First-principles data

We ran HSE06 on substitutional tantalum on the zirconium site in monoclinic ZrO2 in P21/c (remark: a lower state may be missing; this method missed its lab check on levels) and found that its 0–0 transition energy for hole capture starting from charge state 0 is 4.63 eV, its d_FC (hole capture, initial charge state 0) is 0.85 eV, its avg. phonon energy (h⁺ capture at q = 0) is 81 meV, its lower bound on the Huang–Rhys factor S for hole capture in charge state 0 is 10.5, its ΔE_b (classical, nonradiative hole capture, q = 0) is 4.19 eV and its emission peak energy for radiative hole capture in charge state 0 is 3.78 eV.

We ran DD-RSH-CAM on I on C's site in 3C-SiC in F-43m and found that its 0–0 transition energy for hole capture starting from charge state +2 is 1.45 eV, its d_FC (hole capture, initial charge state +2) is 0.13 eV, its avg. phonon energy (h⁺ capture at q = +2) is 76 meV, its lower bound on the Huang–Rhys factor S for hole capture in charge state +2 is 1.7, its ΔE_b (classical, nonradiative hole capture, q = +2) is 3.38 eV and its emission peak energy for radiative hole capture in charge state +2 is 1.32 eV.

We ran DD-RSH-CAM on a substitutional indium impurity in cubic diamond (C) (remark: not converged with the cell's size; this method missed its lab check on levels) and found that its zero-phonon line energy E_ZPL for capture of an electron by the defect with charge 0 is 3.77 eV, its reorganization energy for electron capture by the q = 0 defect is 0.16 eV, its average phonon energy for electron capture in charge state 0 is 138 meV, its lower limit of the Huang-Rhys parameter for electron capture at q = 0 is 1.1, its classical barrier for nonradiative electron capture in the 0 charge state is 20.70 eV and its PL peak position for radiative electron capture by the 0 charge state is 3.61 eV.

We ran HSE06 on copper at an interstitial site in cubic TiSrO3 in Pm-3m (remark: a lower state may be missing; this method missed its lab check on levels) and found that its zero-phonon line energy E_ZPL for capture of an electron by the defect with charge +3 is 2.36 eV, its reorganization energy for electron capture by the q = +3 defect is 1.12 eV, its average phonon energy for electron capture in charge state +3 is 81 meV, its lower limit of the Huang-Rhys parameter for electron capture at q = +3 is 13.9, its classical barrier for nonradiative electron capture in the +3 charge state is 0.34 eV and its PL peak position for radiative electron capture by the +3 charge state is 1.24 eV.

We ran DD-RSH-CAM on substitutional beryllium on the silicon site in α-Si3N4 (on the 6c site with 4 N neighbours at a mean 1.73 Å) and found that its zero-phonon line energy E_ZPL for capture of an electron by the defect with charge -1 is 4.88 eV, its reorganization energy for electron capture by the q = -1 defect is 1.02 eV, its average phonon energy for electron capture in charge state -1 is 95 meV, its lower limit of the Huang-Rhys parameter for electron capture at q = -1 is 10.8, its classical barrier for nonradiative electron capture in the -1 charge state is 3.67 eV and its PL peak position for radiative electron capture by the -1 charge state is 3.87 eV.

When substitutional tungsten on the gallium site in β-Ga2O3 (on the 4i site with 6 O neighbours at a mean 2.00 Å) is calculated with DD-RSH-CAM, the zero-phonon line energy E_ZPL for capture of an electron by the defect with charge +3 is 3.01 eV, the reorganization energy for electron capture by the q = +3 defect is 1.16 eV, the average phonon energy for electron capture in charge state +3 is 86 meV, the lower limit of the Huang-Rhys parameter for electron capture at q = +3 is 13.6, the classical barrier for nonradiative electron capture in the +3 charge state is 0.73 eV and the PL peak position for radiative electron capture by the +3 charge state is 1.85 eV.

We ran r2SCAN with HSE06 band edges on substitutional niobium on the zirconium site in ordered PbZr0.5Ti0.5O3 in R3m (remark: a charge may not be stable; this method missed its lab check on levels) and found that its 0–0 transition energy for hole capture starting from charge state 0 is 3.34 eV, its d_FC (hole capture, initial charge state 0) is 0.57 eV, its avg. phonon energy (h⁺ capture at q = 0) is 56 meV, its ΔE_b (classical, nonradiative hole capture, q = 0) is 3.37 eV and its full width at half maximum of the emission band at 300 K for hole capture at charge 0 is 0.47 eV.

When chlorine at an interstitial site in GeAsSe in Pnna is calculated with r2SCAN+rVV10 with HSE06 band edges (remark: a lower state may be missing), the 0–0 transition energy for hole capture starting from charge state -1 is 1.26 eV, the d_FC (hole capture, initial charge state -1) is 0.51 eV, the avg. phonon energy (h⁺ capture at q = -1) is 11 meV, the lower bound on the Huang–Rhys factor S for hole capture in charge state -1 is 46.4, the ΔE_b (classical, nonradiative hole capture, q = -1) is 0.28 eV and the full width at half maximum of the emission band at 300 K for hole capture at charge -1 is 0.38 eV.

When potassium at an interstitial site in C-type Y2O3 is calculated with HSE06 (remark: the carriers may be the host's own; a lower state may be missing; this method missed its lab check on levels), the 0–0 transition energy for hole capture starting from charge state 0 is 4.78 eV, the d_FC (hole capture, initial charge state 0) is 1.25 eV, the avg. phonon energy (h⁺ capture at q = 0) is 51 meV, the lower bound on the Huang–Rhys factor S for hole capture in charge state 0 is 24.7, the ΔE_b (classical, nonradiative hole capture, q = 0) is 2.48 eV and the emission peak energy for radiative hole capture in charge state 0 is 3.53 eV.

When substitutional barium on the germanium site in ordered Ge0.25Si0.75 in P-4m2 (an ordered alloy) is calculated with HSE06 (remark: this method missed its lab check on levels), the 0–0 transition energy for hole capture starting from charge state -1 is 0.54 eV, the d_FC (hole capture, initial charge state -1) is 0.09 eV, the avg. phonon energy (h⁺ capture at q = -1) is 29 meV, the lower bound on the Huang–Rhys factor S for hole capture in charge state -1 is 3.0, the ΔE_b (classical, nonradiative hole capture, q = -1) is 0.59 eV and the emission peak energy for radiative hole capture in charge state -1 is 0.45 eV.

When Re on Ga's site in ZnInGaO4 in R3m is calculated with DD-RSH-CAM, the zero-phonon line energy E_ZPL for capture of an electron by the defect with charge +3 is 2.65 eV, the reorganization energy for electron capture by the q = +3 defect is 1.02 eV, the average phonon energy for electron capture in charge state +3 is 90 meV, the lower limit of the Huang-Rhys parameter for electron capture at q = +3 is 11.3, the classical barrier for nonradiative electron capture in the +3 charge state is 0.65 eV and the PL peak position for radiative electron capture by the +3 charge state is 1.63 eV.

When As on Si's site in HfSiO4 in I41/amd is calculated with r2SCAN with HSE06 band edges (remark: this method missed its lab check on levels), the 0–0 transition energy for hole capture starting from charge state -1 is 4.07 eV, the d_FC (hole capture, initial charge state -1) is 1.41 eV, the avg. phonon energy (h⁺ capture at q = -1) is 66 meV, the lower bound on the Huang–Rhys factor S for hole capture in charge state -1 is 21.5, the ΔE_b (classical, nonradiative hole capture, q = -1) is 1.25 eV and the full width at half maximum of the emission band at 300 K for hole capture at charge -1 is 0.78 eV.

When Ce on Al's site in wurtzite AlN in P63mc is calculated with HSE06 (remark: not checked against measurements), the zero-phonon line energy E_ZPL for capture of an electron by the defect with charge +1 is 3.08 eV, the reorganization energy for electron capture by the q = +1 defect is 0.75 eV, the average phonon energy for electron capture in charge state +1 is 91 meV, the lower limit of the Huang-Rhys parameter for electron capture at q = +1 is 8.2, the classical barrier for nonradiative electron capture in the +1 charge state is 1.81 eV and the PL peak position for radiative electron capture by the +1 charge state is 2.33 eV.

We ran r2SCAN with HSE06 band edges on substitutional chromium on the indium site in wurtzite InN (remark: an unsure finite-size correction; a charge may not be stable; this method missed its lab check on levels) and found that its 0–0 transition energy for hole capture starting from charge state +2 is 0.43 eV, its d_FC (hole capture, initial charge state +2) is 0.36 eV, its avg. phonon energy (h⁺ capture at q = +2) is 76 meV, its lower bound on the Huang–Rhys factor S for hole capture in charge state +2 is 4.7 and its ΔE_b (classical, nonradiative hole capture, q = +2) is 0.00 eV.

We ran r2SCAN with HSE06 band edges + a polaron self-interaction correction on substitutional sodium on the indium site in ordered In0.125Al0.875N in Cm (an ordered alloy) (remark: an unsure finite-size correction) and found that its zero-phonon line energy E_ZPL for capture of an electron by the defect with charge -1 is 2.24 eV, its reorganization energy for electron capture by the q = -1 defect is 0.65 eV, its average phonon energy for electron capture in charge state -1 is 75 meV, its lower limit of the Huang-Rhys parameter for electron capture at q = -1 is 8.6, its classical barrier for nonradiative electron capture in the -1 charge state is 0.97 eV and its PL FWHM (300 K, electron capture, initial charge -1) is 0.55 eV.

We ran DD-RSH-CAM on substitutional niobium on the hafnium site in monoclinic HfO2 in P21/c (remark: this method missed its lab check on levels) and found that its 0–0 transition energy for hole capture starting from charge state 0 is 4.33 eV, its d_FC (hole capture, initial charge state 0) is 1.00 eV, its avg. phonon energy (h⁺ capture at q = 0) is 81 meV, its lower bound on the Huang–Rhys factor S for hole capture in charge state 0 is 12.4, its ΔE_b (classical, nonradiative hole capture, q = 0) is 2.75 eV and its emission peak energy for radiative hole capture in charge state 0 is 3.33 eV.

When arsenic at an interstitial site in h-BN in P63/mmc is calculated with DD-RSH-CAM (remark: a lower state may be missing; this method missed its lab check on levels), the zero-phonon line energy E_ZPL for capture of an electron by the defect with charge +1 is 3.84 eV, the reorganization energy for electron capture by the q = +1 defect is 0.61 eV, the average phonon energy for electron capture in charge state +1 is 87 meV, the classical barrier for nonradiative electron capture in the +1 charge state is 4.30 eV, the PL peak position for radiative electron capture by the +1 charge state is 3.23 eV and the PL FWHM (300 K, electron capture, initial charge +1) is 0.56 eV.

We ran DD-RSH-CAM on Cd on Ga's site in GaAl7N8 in Cm (an ordered alloy) (remark: a lower state may be missing; this method missed its lab check on levels) and found that its zero-phonon line energy E_ZPL for capture of an electron by the defect with charge 0 is 4.45 eV, its reorganization energy for electron capture by the q = 0 defect is 0.66 eV, its average phonon energy for electron capture in charge state 0 is 75 meV, its lower limit of the Huang-Rhys parameter for electron capture at q = 0 is 8.9, its classical barrier for nonradiative electron capture in the 0 charge state is 5.43 eV and its PL peak position for radiative electron capture by the 0 charge state is 3.79 eV.

We ran HSE06 on boron at an interstitial site in WO3 in P21/c (remark: a lower state may be missing; a less sure level; not converged with the cell's size; this method missed its lab check on levels) and found that its 0–0 transition energy for hole capture starting from charge state +2 is 2.23 eV, its d_FC (hole capture, initial charge state +2) is 0.56 eV, its emission peak energy for radiative hole capture in charge state +2 is 1.67 eV and its full width at half maximum of the emission band at 300 K for hole capture at charge +2 is 0.49 eV.

When substitutional gallium on the molybdenum site in 2H-MoSe2 is calculated with r2SCAN+rVV10 with HSE06 band edges (remark: this method missed its lab check on levels), the zero-phonon line energy E_ZPL for capture of an electron by the defect with charge 0 is 0.86 eV, the reorganization energy for electron capture by the q = 0 defect is 0.08 eV and the PL FWHM (300 K, electron capture, initial charge 0) is 0.15 eV.

When Cl on O's site in Dy2O3 in Ia-3 is calculated with DD-RSH-CAM (remark: a lower state may be missing; this method missed its lab check on levels), the 0–0 transition energy for hole capture starting from charge state 0 is 5.70 eV, the d_FC (hole capture, initial charge state 0) is 1.13 eV, the avg. phonon energy (h⁺ capture at q = 0) is 50 meV, the lower bound on the Huang–Rhys factor S for hole capture in charge state 0 is 22.8, the ΔE_b (classical, nonradiative hole capture, q = 0) is 4.59 eV and the emission peak energy for radiative hole capture in charge state 0 is 4.56 eV.

When substitutional chlorine on the oxygen site in tetragonal TiPbO3 in P4mm (on the 1b site with 1 Ti neighbours at a mean 1.76 Å) is calculated with r2SCAN with HSE06 band edges + a polaron self-interaction correction (remark: this method missed its lab check on levels), the 0–0 transition energy for hole capture starting from charge state 0 is 2.58 eV, the d_FC (hole capture, initial charge state 0) is 0.69 eV, the avg. phonon energy (h⁺ capture at q = 0) is 84 meV, the lower bound on the Huang–Rhys factor S for hole capture in charge state 0 is 8.2, the ΔE_b (classical, nonradiative hole capture, q = 0) is 1.30 eV and the full width at half maximum of the emission band at 300 K for hole capture at charge 0 is 0.59 eV.

When substitutional boron on the hafnium site in ordered Hf0.5Zr0.5O2 in P-1 (an ordered alloy) is calculated with DD-RSH-CAM (remark: this method missed its lab check on levels), the zero-phonon line energy E_ZPL for capture of an electron by the defect with charge 0 is 4.75 eV, the reorganization energy for electron capture by the q = 0 defect is 1.53 eV, the average phonon energy for electron capture in charge state 0 is 60 meV, the lower limit of the Huang-Rhys parameter for electron capture at q = 0 is 25.4, the classical barrier for nonradiative electron capture in the 0 charge state is 1.70 eV and the PL peak position for radiative electron capture by the 0 charge state is 3.23 eV.

We ran r2SCAN with HSE06 band edges on substitutional carbon on the nitrogen site in Si2ON2 in Cmc21 (remark: this method missed its lab check on levels) and found that its zero-phonon line energy E_ZPL for capture of an electron by the defect with charge 0 is 3.82 eV, its reorganization energy for electron capture by the q = 0 defect is 0.96 eV, its average phonon energy for electron capture in charge state 0 is 99 meV, its lower limit of the Huang-Rhys parameter for electron capture at q = 0 is 9.7, its classical barrier for nonradiative electron capture in the 0 charge state is 2.14 eV and its PL FWHM (300 K, electron capture, initial charge 0) is 0.74 eV.

When substitutional copper on the boron site in c-BP is calculated with HSE06 (remark: this method missed its lab check on levels), the zero-phonon line energy E_ZPL for capture of an electron by the defect with charge 0 is 1.21 eV, the reorganization energy for electron capture by the q = 0 defect is 0.13 eV, the average phonon energy for electron capture in charge state 0 is 80 meV, the lower limit of the Huang-Rhys parameter for electron capture at q = 0 is 1.7, the classical barrier for nonradiative electron capture in the 0 charge state is 2.18 eV and the PL peak position for radiative electron capture by the 0 charge state is 1.08 eV.

When substitutional aluminum on the lithium site in ferroelectric TaLiO3 is calculated with DD-RSH-CAM, the 0–0 transition energy for hole capture starting from charge state +1 is 5.91 eV, the d_FC (hole capture, initial charge state +1) is 0.79 eV, the avg. phonon energy (h⁺ capture at q = +1) is 100 meV, the lower bound on the Huang–Rhys factor S for hole capture in charge state +1 is 7.9, the ΔE_b (classical, nonradiative hole capture, q = +1) is 8.36 eV and the emission peak energy for radiative hole capture in charge state +1 is 5.12 eV.

We ran r2SCAN+rVV10 with HSE06 band edges on substitutional arsenic on the gallium site in cubic GaSb (remark: an unsure finite-size correction) and found that its zero-phonon line energy E_ZPL for capture of an electron by the defect with charge +1 is 0.44 eV.

When Co on Ge's site in alpha-GeTe in R3m is calculated with HSE06 (remark: this method missed its lab check on levels), the zero-phonon line energy E_ZPL for capture of an electron by the defect with charge 0 is 0.53 eV, the reorganization energy for electron capture by the q = 0 defect is 0.10 eV, the PL peak position for radiative electron capture by the 0 charge state is 0.43 eV and the PL FWHM (300 K, electron capture, initial charge 0) is 0.17 eV.

When substitutional phosphorus on the zirconium site in ZrSiO4 in I41/amd is calculated with r2SCAN with HSE06 band edges (remark: this method missed its lab check on levels), the zero-phonon line energy E_ZPL for capture of an electron by the defect with charge +1 is 3.66 eV, the reorganization energy for electron capture by the q = +1 defect is 2.28 eV, the average phonon energy for electron capture in charge state +1 is 76 meV, the lower limit of the Huang-Rhys parameter for electron capture at q = +1 is 30.2, the classical barrier for nonradiative electron capture in the +1 charge state is 0.21 eV and the PL FWHM (300 K, electron capture, initial charge +1) is 1.03 eV.

When Cl on Te's site in trigonal Te in P3121 is calculated with r2SCAN+rVV10 with HSE06 band edges (remark: an unsure finite-size correction; a charge may not be stable; this method missed its lab check on levels), the 0–0 transition energy for hole capture starting from charge state 0 is 0.40 eV, the d_FC (hole capture, initial charge state 0) is 0.24 eV, the avg. phonon energy (h⁺ capture at q = 0) is 9 meV, the lower bound on the Huang–Rhys factor S for hole capture in charge state 0 is 25.7 and the ΔE_b (classical, nonradiative hole capture, q = 0) is 0.03 eV.

We ran HSE06 on a substitutional yttrium impurity in c-Si (remark: not converged with the cell's size; a charge may not be stable; not checked against measurements) and found that its zero-phonon line energy E_ZPL for capture of an electron by the defect with charge 0 is 0.59 eV, its reorganization energy for electron capture by the q = 0 defect is 0.25 eV, its average phonon energy for electron capture in charge state 0 is 25 meV, its lower limit of the Huang-Rhys parameter for electron capture at q = 0 is 10.0, its classical barrier for nonradiative electron capture in the 0 charge state is 0.12 eV and its PL peak position for radiative electron capture by the 0 charge state is 0.35 eV.

We ran r2SCAN with HSE06 band edges on substitutional vanadium on the magnesium site in B1 MgO (remark: this method missed its lab check on levels) and found that its 0–0 transition energy for hole capture starting from charge state 0 is 3.76 eV, its d_FC (hole capture, initial charge state 0) is 1.27 eV, its avg. phonon energy (h⁺ capture at q = 0) is 75 meV, its lower bound on the Huang–Rhys factor S for hole capture in charge state 0 is 17.0, its ΔE_b (classical, nonradiative hole capture, q = 0) is 1.21 eV and its full width at half maximum of the emission band at 300 K for hole capture at charge 0 is 0.77 eV.